Computed values

PBEsol ΔSCF on r2SCAN+rVV10 geometries run on F/Si(100)-(2×1) (1 ML, one F per dimer atom), Al atom (in C2H6Al; bonded to 2 C, and to 2 F of the surface) of reacted AlMe3 (split into C2H6AlF (with F from the slab, on F) and CH3 (on Si)), surface coverage 0.85 nm⁻² (remark: its lab check passed, but had no case like this; its calibration, in a metal, may not carry over; other products may be lower) finished: aluminum 2p3/2 ionisation energy referred to the adsorbate-free surface's vacuum level after calibration against a single measured line = 79.52 eV
harmonic transition-state theory on optB88-vdW//rev-vdW-DF2 run on bond scission of adsorbed CHNH2 that gives CHNH* and H* on tungsten (110) (remark: the same calculation in rev-vdW-DF2 missed its lab check on barriers) finished: log10 of the forward rate coefficient in s⁻¹ at 200 °C = 6.6, log10 of the forward rate coefficient in s⁻¹ at 300 °C = 7.7, log10 of the forward rate coefficient in s⁻¹ at 400 °C = 8.6, log10(k_rev/s⁻¹) at 300 °C, per site at unit coverages = -3.2
r2SCAN with spin–orbit coupling run on Ge2Lu2Mg [P4/mbm, no. 127], r²SCAN geometry finished: average carrier speed at the Fermi level = 5.60 ×10⁵ m/s
r2SCAN+rVV10 run on α-cristobalite SiO2(101) with 4.9 single silanols per nm², surface O atom (bonded to Si, and to Hf of the adsorbate; 0.3 Å below the adsorbate-free surface's top heavy atom) beside the adsorbed product of the step O-HfCl3* + N2H4 → O-HfCl2(NHNH2)* + HCl (earlier: HfCl4 binds at O-H and loses Cl as HCl), coverage 0.61 per nm² (remark: the product may have lower forms) finished: bond distance R(O–Si) = 1.61 Å, d(O–Hf_ads) = 1.95 Å
harmonic transition-state theory on RPBE//rev-vdW-DF2 run on CH3CHC(ads) → CH2CHC(ads) + H(ads) on Si-terminated Mo3Si(110) finished: log10 of the forward rate coefficient in s⁻¹ at 200 °C = 3.0, log10 of the forward rate coefficient in s⁻¹ at 300 °C = 4.7, log10 of the forward rate coefficient in s⁻¹ at 400 °C = 6.0, log10(k_rev/s⁻¹) at 300 °C, per site at unit coverages = 8.8
harmonic transition-state theory on optB88-vdW//rev-vdW-DF2 run on elementary step OSiO* → SiO* + O* at the Al/Rh-terminated (110) surface of RhAl (remark: the same calculation in rev-vdW-DF2 missed its lab check on barriers) finished: log10 of the forward rate coefficient in s⁻¹ at 200 °C = 3.0, log10 of the forward rate coefficient in s⁻¹ at 300 °C = 4.7, log10 of the forward rate coefficient in s⁻¹ at 400 °C = 5.9, log10(k_rev/s⁻¹) at 300 °C, per site at unit coverages = 8.6
ωB97X-D3(BJ) run on gaseous GeEt2Cl2⁺, doublet, cation of: dichlorodiethylgermane finished: highest Hirshfeld spin population on one ethyl ligand = 0.62, Hirshfeld ρs per Cl atom = 0.05
optB88-vdW//rev-vdW-DF2 run on the reaction Rh(hfac)(CO)* → Rh(hfac)* + CO* on Rh(211), hfac: hexafluoroacetylacetonate (remark: this method puts whole depositions too far uphill) finished: reaction energy with each species adsorbed separately = -0.12 eV
r2SCAN+rVV10 run on Mg adatom on free-standing O-doped 1H-WSe2 monolayer (one upper-face Se replaced by O), binding site reached from above the sheet (remark: this method missed its lab check) finished: z coordinate relative to the sheet's mid-plane = 3.15 Å
RPBE run on OZn [P6_3mc, no. 186], wurtzite, (11-22)[11-2-3] shear, all other stress components relaxed finished: true shear stress τ at γ = 19.2% = 6.26 GPa, true shear stress τ at γ = 21% = 5.73 GPa
HSE06 run on wurtzite AlN with Be on 16.7% of the cation sites and Hf on 16.7% of the cation sites, stress-free, one quasi-random Al32Be8Hf8N48 cell (remark: not checked against measurements) finished: lattice parameter a = 3.171 Å, c = 4.886 Å
r2SCAN run on InGaZnO4 (amorphous, low density, 5.24 g/cm³), O atom (bonded to 2 In, 1 Ga and 1 Zn; 3.44 Å from the defect) at interstitial H (charge -1; as H on metal; nearest metals Zn at 1.8 Å, In at 1.9 Å, In at 2.8 Å, Ga at 2.8 Å and In at 3.1 Å) (remark: not checked against measurements; a learned potential made the glass; usually not the lowest form at this charge; without the cell's charged background, about 0.2 eV higher per unit of positive charge; with the core hole its sign may differ) finished: initial-state contribution to the O 1s binding energy shift from the average over O atoms in the defect-free film = -0.17 eV, defect-induced initial-state shift in the O 1s binding energy of the same atom = 0.04 eV